Calculated properties

At the ωB97M-V//ωB97X-D3(BJ) level, the gas-phase dissociation OsMe2 → OsMe + CH3 (remark: not checked against measurements) shows a bond dissociation energy at 0 K of 2.69 eV.